- O/TiN(111) (1 ML in bulk-continuation N sites, 1/3 of the O present as OH), Al atom (in C5H14AlO; bonded to O and 2 C, and to O of the surface) of reacted AlMe2(OiPr) (turned into C5H14AlO (with H from the slab, on O)), 1.08 nm⁻² coverage: r2SCAN ΔSCF on r2SCAN+rVV10 geometries (remark: not checked against measurements; an idealized termination; other products may be lower) initial-state part of the Al 2p3/2 shift (relative to Al bonded to O and 2 C in gaseous AlMe2(OiPr), after adding the adsorbate-free surface's work function) -0.20 eV